{"compound": "beta-N4Si3", "system": "N self-interstitial (N_i), charge -1, C1 symmetry, local vibrational mode: the 2nd highest of 2 found about its light atoms, mostly of atoms other than the defect's N, in a phonon gap", "method": "r2SCAN meta-GGA", "remark": "the structure may be metastable in r2SCAN; the defect has a further local mode, which wasn't calculated; may lie within the host's longitudinal optical band", "squared amplitude of the normalized mass-weighted eigenvector on a Si atom 1.83 Å from the defect N": 0.32, "normalised kinetic energy distribution (KED) weight in the mode for a neighbouring N atom 1.54 Å away from the defect's N": 0.22, "mode KE fraction on one nearby Si": 0.05, "KE(defect N)/KE(mode)": 0.04}
{"compound": "CH2CCH(ads) → CH2CC(ads) + H(ads) on the Mo(111) surface", "method": "harmonic transition-state theory on RPBE//rev-vdW-DF2", "log10 of the forward rate coefficient in s⁻¹ at 200 °C": 8.6, "log10 of the forward rate coefficient in s⁻¹ at 300 °C": 9.5, "log10 of the forward rate coefficient in s⁻¹ at 400 °C": 10.1, "lg(k_rev/s⁻¹) at 300 °C, site-normalised, unit coverages": 5.1}